Crystal	Symmetry	Case	Theory	Adsorption energy of intact H$_{2}$ (r²SCAN) [eV]
Ag2CdGeTe3Se	Cm	(010) surface	r2SCAN	-0.07